{"compound": "CaPd4Bi2", "space_group": "P42/mnm", "system": "Hf substituting for Ca, 1 in 4", "method": "HISS", "D(E) averaged from about 0.4 eV below to about 0.4 eV above EF [states/eV per atom]": 0.375}
{"compound": "Nb5 P1 Si2", "space_group": "Fmmm", "method": "r2SCAN", "lattice parameter a [Å]": 9.244, "b [Å]": 9.244, "c-axis length [Å]": 11.85}
{"compound": "Cs3 F1 H2(100) slab", "space_group": "I4/mmm", "system": "6.5 Å thick film", "method": "LDA", "valence band maximum below the vacuum level [eV]": 2.35}
{"compound": "La1 O1 Se2 V1", "space_group": "C2/m", "system": "Sn_V (12-fold site), site fraction 1/6", "method": "SOGGA", "D(E) averaged from about 0.4 eV below to about 0.4 eV above EF [states/eV per atom]": 0.500, "spin polarization near the Fermi level [%]": 81.78, "M_tot per cell [μB]": 10.79, "largest on-site spin moment [μB]": 2.021}
{"compound": "CaAu2In", "space_group": "P63/mmc", "system": "(10-10) surface, 12.2 Å film", "method": "HSE06", "remark": "doubtful: it includes the strain energy of another functional's geometry", "specific surface energy [J/m²]": 1.01}
{"compound": "copper niobate(100) slab", "space_group": "P-1", "system": "14.6 Å thick film", "method": "r2SCAN", "remark": "not the ground state", "largest on-site spin moment [μB]": 0.689}
{"compound": "magnesium zinc nickel fluoride Mg2ZnNiF8", "space_group": "P-1", "method": "TPSS", "net magnetic moment μ [Bohr magnetons per atom]": 0.17}
{"compound": "ordered GaP0.5Sb0.5", "space_group": "I-42d", "method": "r2SCAN", "ΔHf [eV per atom]": -0.34}
{"compound": "titanium selenide Ti5Se4", "space_group": "I4/m", "method": "LDA", "D(E) averaged from about 0.2 eV below to about 0.2 eV above EF [states/eV per atom]": 0.761}
{"compound": "Re-Au compound ReAu5", "space_group": "Amm2", "method": "PET-OMat-S (machine-learned potential)", "volume per atom [Å³/atom]": 17.4}
{"compound": "ilmenite CdSnO3", "space_group": "R-3", "system": "Zr substituting for Sn, 12.5% Zr", "method": "HSE06", "lattice parameter a [Å]": 5.474, "c-axis length [Å]": 15.06, "doped-site bond distance d_avg, averaged over the 6 nearest neighbours [Å]": 2.107, "atomic volume change ΔΩ/Ω0 [%]": 0.312}
{"compound": "ordered Mg0.2Hg0.4Zn0.4Te(11-20) slab", "space_group": "R3m", "system": "6.7 Å thick film", "method": "HISS", "valence band maximum below the vacuum level [eV]": 5.88}